Simulation summary

rhombohedral AsIn$_{4}$P$_{2}$Sb (R3m) | GGA-PBE | lowest optical phonon at the zone centre (negative if imaginary) 30.78 cm⁻¹
CdFe2O4 (I41/amd) | PET-OMat-S (machine-learned potential) (remark: doubtful) | lowest optical phonon at the zone centre (negative if imaginary) 114.0 cm⁻¹
trigonal C$_{5}$Si$_{4}$Sn (P3m1), (11$\bar{2}$0) plane strained biaxially by +1.5%, remaining dimensions unchanged | GGA-PBE | lowest optical phonon at the zone centre (negative if imaginary) 102.2 cm⁻¹
wurtzite GeSi (P6$_{3}$mc), -2.4% biaxial strain parallel to (0001) | GFN1-xTB (tight binding) | lowest optical phonon at the zone centre (negative if imaginary) 59.90 cm⁻¹
cubic Cl$_{6}$Cs$_{2}$LaTl (Fm$\bar{3}$m) | RPBE | lowest optical phonon at the zone centre (negative if imaginary) -52.11 cm⁻¹
LiSbS2 (P-3m1) | PET-MAD-S 1.6+D3(BJ) (machine-learned potential) | lowest optical phonon at the zone centre (negative if imaginary) 69.11 cm⁻¹
cubic Laves phase LuCo2 (Fd-3m) | CHGNet 0.3.0 (machine-learned potential) | lowest optical phonon at the zone centre (negative if imaginary) 62.00 cm⁻¹
tetragonal HfN$_{3}$W$_{2}$ (I4/mmm) | MACE-MPA-0 (machine-learned potential) | lowest optical phonon at the zone centre (negative if imaginary) 45.01 cm⁻¹
fluorite-type Al$_{2}$Cu, -3% biaxial strain parallel to (001) | PET-OMAD-S (machine-learned potential) | lowest optical phonon at the zone centre (negative if imaginary) 257.6 cm⁻¹
O$_{2}$Ti (anatase), -0.5% [110] uniaxial strain | GGA-PBE | lowest optical phonon at the zone centre (negative if imaginary) 121.1 cm⁻¹ | mean electronic relative permittivity 6.710 | long-wavelength refractive index (mean over directions) 2.590; vs expt.: unstrained O2Ti (anatase, I41/amd): electronic permittivity 6.25 (single crystal, from square of refractive index), refractive index 2.55 (in air)
tetragonal AuBr$_{2}$Cu (P$\bar{4}$m2) | PBE+D3(BJ) | lowest optical phonon at the zone centre (negative if imaginary) -84.26 cm⁻¹
orthorhombic Mo$_{2}$Nb$_{3}$W$_{2}$ (Fmm2) | PET-OMat-S (machine-learned potential) | lowest optical phonon at the zone centre (negative if imaginary) 49.75 cm⁻¹
trigonal S$_{2}$Zr (P$\bar{3}$m1) | vdW-DF2 | lowest optical phonon at the zone centre (negative if imaginary) 115.5 cm⁻¹
α-OSn (P4/nmm), -1.5% biaxial strain parallel to (001) | PBE+D3(BJ) | lowest optical phonon at the zone centre (negative if imaginary) 113.6 cm⁻¹
tetragonal GeTh$_{2}$ (I4/mcm) | GGA-PBEsol | lowest optical phonon at the zone centre (negative if imaginary) 53.03 cm⁻¹
trigonal Hg$_{6}$S$_{5}$Se (P3m1) | PET-MAD-S 1.6 (machine-learned potential) | lowest optical phonon at the zone centre (negative if imaginary) 15.85 cm⁻¹
tetragonal CoFe$_{2}$Ni (P4/mmm) | PET-OMat-S (machine-learned potential) | lowest optical phonon at the zone centre (negative if imaginary) 72.39 cm⁻¹
MoSeTe, atomically thin sheet, isotropic in-plane strain of -1.2% | Stillinger-Weber (force field) | lowest optical phonon at the zone centre (negative if imaginary) 136.5 cm⁻¹
In3GaP4 (P-4m2), +1.6% biaxial strain in the (001) plane, other dimensions held | GFN1-xTB (tight binding) | lowest optical phonon at the zone centre (negative if imaginary) 56.29 cm⁻¹
orthorhombic CGeMoSn (Pmm2) | GGA-PBE | lowest optical phonon at the zone centre (negative if imaginary) 20.48 cm⁻¹
cubic Cd$_{2}$GaTb (Fm$\bar{3}$m) | MACE-MPA-0 (machine-learned potential) | lowest optical phonon at the zone centre (negative if imaginary) 92.99 cm⁻¹
RuFeTe2Se2 (P2/m), +1.5% biaxial strain in the (100) plane | r²SCAN (remark: doubtful) | lowest optical phonon at the zone centre (negative if imaginary) 113.6 cm⁻¹
Hf3Zr3Al6C10 (P3m1) | PET-OMAD-S (machine-learned potential) | lowest optical phonon at the zone centre (negative if imaginary) 47.40 cm⁻¹
Bi4Se3Te3, sheet, on the lattice of Bi4S3Te3 | PET-OMat-S+D3(BJ) (machine-learned potential) | lowest optical phonon at the zone centre (negative if imaginary) 31.06 cm⁻¹
cubic AsAu$_{4}$F (P$\bar{4}$3m) | GGA-PBEsol | lowest optical phonon at the zone centre (negative if imaginary) -28.32 cm⁻¹
tetragonal Hg$_{5}$S$_{4}$Se (I$\bar{4}$m2) | GGA-PBEsol | lowest optical phonon at the zone centre (negative if imaginary) 18.59 cm⁻¹
tetragonal Ga$_{4}$NP$_{3}$ (P$\bar{4}$m2), shear strain of +2.25% between the [100] and [001] directions | PET-OMAD-S (machine-learned potential) | lowest optical phonon at the zone centre (negative if imaginary) 80.13 cm⁻¹
In3GaSe4 (Pm) | PET-MAD-S 1.6+D3(BJ) (machine-learned potential) | lowest optical phonon at the zone centre (negative if imaginary) 40.27 cm⁻¹
hexagonal Ba$_{3}$P (P6$_{3}$/mcm), at p = 4 GPa | MACE-MPA-0 (machine-learned potential) | lowest optical phonon at the zone centre (negative if imaginary) -29.42 cm⁻¹
trigonal Se$_{2}$V (P$\bar{3}$m1) | LDA (remark: not the ground state) | lowest optical phonon at the zone centre (negative if imaginary) 153.6 cm⁻¹
YSc2N3 (C2/m), +0.5% biaxial strain in the (001) plane | MACE-MPA-0+D3(BJ) (machine-learned potential) | lowest optical phonon at the zone centre (negative if imaginary) 171.3 cm⁻¹
tetragonal CaO$_{3}$Ti (P4mm) | GGA-PBE | lowest optical phonon at the zone centre (negative if imaginary) 136.2 cm⁻¹